[vdW-DF3-opt1] orthorhombic Ti3Ni4Ge4 (Immm): density of electronic states g(E) within roughly 0.4 eV on either side of the Fermi level = 0.606 states/eV per atom
[DFT (r2SCAN)] hexagonal Ti6SnBi2 (P-62m), in the Zr6SnBi2 lattice: bulk elastic modulus = 35 GPa